Computed values

(0001) face of α-quartz SiO2 bearing 9.7 geminal Si–OH per nm², after 2.8 HF per nm² were added, one impact of a neutral 50 eV Ar atom, incident along the normal, on a line that passes 1.49 Å from H 2.4 Å above the top and 1.65 Å from O 1.6 Å above the top, slab at 0 K | r2SCAN molecular dynamics (remark: the total energy wasn't well conserved; one trajectory, not a mean) | maximum Si recoil energy in the slab: 3.58 eV | maximum O recoil energy in the slab: 21.16 eV | maximum H recoil energy in the slab: 2.06 eV | maximum F recoil energy in the slab: 0.44 eV